[PET-OMat-S (machine-learned potential)] Mn₂CoSn₃ [Cmmm]: E_form = -0.05 eV per atom